amorphous SiO2 of ordinary density, built by bond switching, one N2 molecule, at one cell's lowest site, centred 3.13 Å from the nearest atom of the undisturbed glass, closest contact N to O 3.05 Å, at rest by r2SCAN+rVV10 (remark: the glass is a bond-switching model) => highest harmonic normal-mode frequency of the gas species with the glass network fixed 2490 cm^-1, 2nd highest harmonic frequency of the guest (host atoms fixed) 110 cm^-1, ω_harm of the guest (3rd highest mode, fixed host) 100 cm^-1, 4th highest guest harmonic frequency in the frozen-host approximation 70 cm^-1, 5th highest guest harmonic frequency in the frozen-host approximation 60 cm^-1, 6th highest guest harmonic frequency in the frozen-host approximation 50 cm^-1